## Ba3Fe2O6 [Cmce], double counting: following, bands: pbesol, kelvin: 600
PBEsol+DMFT at 600 K results
magnetic ions' share of the states at the poorer edge of that gap: 39 %

## Chevrel phase CeMo6S8
PBEsol+DMFT at 600 K with no 4f levels on trivalent Ce results
magnetic ions' share of the states at the poorer edge of that gap: 0.00 %

## AlNiS7Y3 [P63]
r2SCAN+DMFT at 600 K results
magnetic ions' share of the states at the poorer edge of that gap: 33 %

## Fe2O5Sr2 [Fmmm]
PBEsol+DMFT at 600 K results
magnetic ions' share of the states at the poorer edge of that gap: 0.00 %

## cubic O3SrV
PBEsol+DMFT at 600 K results
magnetic ions' share of the states at the poorer edge of that gap: 0.00 %

## AlNi3O6 [R3], double counting: following, bands: pbesol, kelvin: 600
PBEsol+DMFT at 600 K results
magnetic ions' share of the states at the poorer edge of that gap: 0.00 %

## hübnerite (MnO4W)
PBEsol+DMFT at 600 K results
magnetic ions' share of the states at the poorer edge of that gap: 2 %

## Fe9O10 [P-1]
PBEsol+DMFT at 600 K results
magnetic ions' share of the states at the poorer edge of that gap: 85 %

## CoF5Sr [P21/c]
PBEsol+DMFT at 600 K results
magnetic ions' share of the states at the poorer edge of that gap: 94 %

## CoGe2O7Sr2 [C2/c]
PBEsol+DMFT at 600 K results
magnetic ions' share of the states at the poorer edge of that gap: 1 %

## Bi2CoMnO6 [C2/c]
PBEsol+DMFT at 600 K results
magnetic ions' share of the states at the poorer edge of that gap: 8 %

## BaMnS4Sn [Fdd2]
PBEsol+DMFT at 600 K results
magnetic ions' share of the states at the poorer edge of that gap: 2 %